First-principles data

isolated slab with 6 metal-atom layers built from bulk P42/nmc ZrO2 in the (101) orientation, indexed on a 3.6 × 3.6 × 5.2 Å cell, with 2 H2O taken up on each face, doped with 1 Ti for Zr per 45 Å² cell, dopants in the outermost cation layer
functional: LDA on r²SCAN+rVV10 geometries
remark: the same calculation in r2SCAN+rVV10 missed its lab check
segregation energy from the film's middle (negative if favorable): -0.555 eV per Ti